Relaxed structures from a DFT study of Zr on Zn's site in Zn2SnO4 (P4122)

They can include metastable forms and reference structures, such as a clean host or a free molecule. Learned potentials proposed many of the starting structures, and made any amorphous part.

A periodic cell (O64Sn16Zn31Zr, charge +1, net moment 1 μB), relaxed in DD-RSH-CAM:
112
Lattice="6.133 6.133 -8.6148 6.133 -6.133 -8.6148 -6.133 6.133 -8.6148" pbc="T T T"
O 6.015 4.602 -23.665
Zn 4.635 6.128 -23.587
O 4.542 3.213 -21.652
O 4.547 6.053 -21.566
Zn 6.136 4.739 -21.537
O 7.723 3.211 -21.444
Zn 4.577 7.687 -20.429
O 2.945 4.537 -19.483
Sn 7.572 3.077 -19.398
O 6.225 4.565 -19.445
O 2.909 1.577 -19.281
O 6.217 1.584 -19.334
O 9.06 1.599 -19.265
O 2.919 7.737 -19.279
Zn 4.609 4.615 -18.31
O 7.694 0.072 -17.283
O 1.54 2.879 -17.338
O 7.713 2.949 -17.335
O 1.576 6.221 -17.291
O 1.59 9.068 -17.333
O 1.582 0.097 -17.23
O 4.567 0.072 -17.189
O 10.68 0.098 -17.243
Zn 6.131 1.391 -17.236
Sn 3.149 1.46 -17.249
Sn 9.112 1.46 -17.224
O 4.554 6.23 -17.182
Sn 3.067 7.584 -17.231
O 4.549 2.949 -17.137
Zn 1.549 4.628 -16.133
Zn 1.563 10.627 -16.092
O -0.085 1.586 -15.174
O 3.202 1.599 -15.207
O 9.353 1.577 -15.191
O 3.2 7.73 -15.182
Zn 4.749 -0.001 -15.069
O 6.045 1.584 -15.138
Sn 4.689 3.077 -15.074
Zn 4.735 6.142 -15.085
Zn -1.39 6.157 -15.081
O -0.085 7.732 -15.137
Sn -1.451 9.211 -15.09
O 3.206 -1.59 -14.97
O 9.333 -1.569 -14.976
Sn -1.49 3.101 -15.05
O -0.103 4.545 -15.039
O 3.195 4.537 -14.984
O 6.036 4.565 -15.027
Zn 1.607 1.552 -13.961
Zn 7.652 1.551 -13.975
Zn 1.549 7.685 -14.006
O 4.543 -2.929 -13.025
O 4.553 -0.084 -12.975
O -1.603 3.194 -13.026
O 4.538 3.211 -13.028
O -1.582 6.042 -12.992
O 4.551 6.046 -12.974
Sn 9.198 -1.45 -12.92
Sn 3.069 -1.446 -12.921
Zn 6.128 -1.388 -12.933
O 1.578 -0.087 -12.883
O 7.711 -0.091 -12.865
Zn 0.001 4.745 -12.924
Sn 3.059 4.687 -12.936
Zn 6.126 4.739 -12.935
O 1.575 6.049 -12.882
O 7.731 -2.938 -12.83
O 1.585 3.204 -12.832
O 7.72 3.213 -12.819
Zn 4.58 1.552 -11.85
Zn -1.523 7.684 -11.882
Zn 4.522 7.685 -11.896
O 2.934 -1.595 -10.873
O 2.922 4.543 -10.887
O -3.205 4.564 -10.881
Sn 7.618 -3.033 -10.806
O 6.231 -1.589 -10.818
Zn 1.393 0.009 -10.772
Zn 7.519 0.024 -10.775
Sn 1.444 3.066 -10.776
Sn 7.58 3.078 -10.767
O 0.087 4.554 -10.836
O 6.247 4.602 -10.807
Zn 1.379 6.131 -10.788
O 6.214 -4.548 -10.684
O 0.087 1.582 -10.722
O 2.929 1.597 -10.674
O 6.214 1.599 -10.719
Zn 4.566 4.494 -9.765
Zn 4.58 -1.505 -9.724
Zn -1.535 4.563 -9.703
O 1.575 0.097 -8.675
O 1.593 2.934 -8.726
Zr 6.131 -4.799 -8.621
O 4.553 0.088 -8.566
Zn -0.002 1.406 -8.621
Zn 6.131 1.397 -8.621
Sn 3.062 1.451 -8.625
O 4.588 -3.254 -8.518
O -1.597 2.934 -8.516
O 4.539 2.935 -8.524
Zn 1.52 -1.518 -7.547
Zn 1.53 4.563 -7.539
O 3.21 1.604 -6.578
O -0.091 1.582 -6.52
Sn -1.449 3.066 -6.466
O 3.183 -1.596 -6.374
O -0.092 4.555 -6.406
Zn 1.551 1.554 -5.428
Sn 3.065 -1.45 -4.323
O 1.582 -0.08 -4.291
Zn 1.492 -0.005 -2.27
